Computed values

| formula | space group | case | method | remark | result |
|---|---|---|---|---|---|
| Ge2Sn2TeSSe2 | Cm, #8 | pressurized to 0.5 GPa | HSE06 | - | theoretical band gap 0.73 eV |
| monoclinic benzene (C6H6) | - | under biaxial strain of -3% in the (001) plane | optB88-vdW | doubtful | hole mass (harmonic mean over directions) 2.398 m_e |
| La2CuIrAs2O2 | P-4m2, #115 | under biaxial strain of -3% in the (001) plane | r2SCAN | - | lattice constant a 4.022 Å; lattice constant c 8.830 Å; density 8.317 g/cm³; mean distance to the nearest neighbour 2.401 Å; shortest distance from Ir to its first shell of neighbours 2.436 Å; longest distance from Ir to its first shell of neighbours 2.436 Å |
| AcMnTeO6 | P312 | - | BEEF-vdW | - | largest spin moment on one atom 2.293 μB |